Calculated properties

r2SCAN meta-GGA gives tetragonal Ga₃Cu₄Ca₂Ge (space group No. 115) an electrons per atom (filled shells, Ge 4s) of 1.5, a band centre from the Fermi level (filled shells, Ge 4s) of -8.58 eV, an electrons per atom (filled shells, Ge 4p) of 3.3 and a band centre from the Fermi level (filled shells, Ge 4p) of -3.21 eV.